formula, space group, case, theory, deformation potential E_def of the valence band [eV]
ruthenium tetraphosphide (RuP4), No. 14, "temperature: 600, bands: hse06, carriers: holes, doping: 19", "strained cells' levels (r²SCAN, without spin-orbit coupling)", 2.0